Calculated properties

PbCdOCl₂ (P2₁/c), (010) slab, 12.1 Å film by r²SCAN -> conduction band minimum below the vacuum level 3.4 eV
CrGaSe₃ (Cmc2₁), freestanding sheet, 1 layer by SOGGA -> ionisation energy 5.5 eV
Pb4Hf3TiO12 (Pm) by PBEsol -> bulk elastic modulus 135 GPa
ZrTaNi₄Si₄ (Cmmm) by LAK (remark: doubtful: it includes the strain energy of another functional's geometry) -> enthalpy of mixing ΔH_mix from the I4/mmm end members TaNi₂Si₂ and ZrNi₂Si₂ 7.879 meV/atom
Nb₄BSi (P4/mcc), W_Nb, 1 in 16 by r2SCAN+SOC (remark: doubtful: the cells may differ in a second way, such as a distortion that only some of them made, so their differences needn't come from the stated change) -> substitution energy 0.5 eV
Zr₆PtPd (I4/mmm), (100) slab, 7.0 Å film by PBEsol -> density of states within about 0.2 eV of the Fermi energy 1.494 states/eV per atom
TaW5Mo (Fmm2), (100) surface, 7.9 Å film by HSE06 -> work function φ 4.1 eV
Ta₂Nb₂CrN₅ (I4mm), (110) slab, 6.5 Å film by PBEsol (remark: not the ground state) -> calculated band gap 0.0 eV
W₄MoS₆Te₄, P_S (site 2 of 6) in a sheet, 1 in 18 by HSE06 -> calculated maximum gap around the Fermi energy 1.185 eV, calculated HOMO-LUMO gap 0.494 eV, total magnetization of the cell 1 μ_B, highest spin moment of any atom 0.229 μ_B
Cu2NiZnTe4 (I-42m), Se substituting for Te, 1 in 16 by SevenNet-0 (machine-learned potential) -> substitution energy -0.2 eV
Fe₄Co₃Pd (I4₁/amd) by TM -> density of states within about 0.4 eV of the Fermi energy 0.809 states/eV per atom, electron spin polarization in an energy window around E_F -64.79 %, highest spin moment of any atom 2.824 μ_B
CrIrGa₂ (Fm-3m), (110) slab, 4.3 Å film by r²SCAN -> work function φ 4.8 eV
Ta₂W₂MoSi₁₀ (Fmm2), V_Si× (next to 3 Mo, 5 Si, 1 Ta and 1 W), 45-atom cell by PBEsol -> density of states within about 0.4 eV of the Fermi energy 0.280 states/eV per atom
Nb2AlC MAX phase (P63/mmc), Br substituting for C, 1 in 8 by PET-MAD-S 1.6 (machine-learned potential) -> substitution energy 5.7 eV
Sc₂ZrO (Cmmm), (100) slab, 7.2 Å film by r2SCAN+D3(BJ)-ATM -> surface energy 1.5 J/m^2
A15 Mo₃Pt, Li_Mo, 1 in 24 by HSE06 -> substitution energy 0.6 eV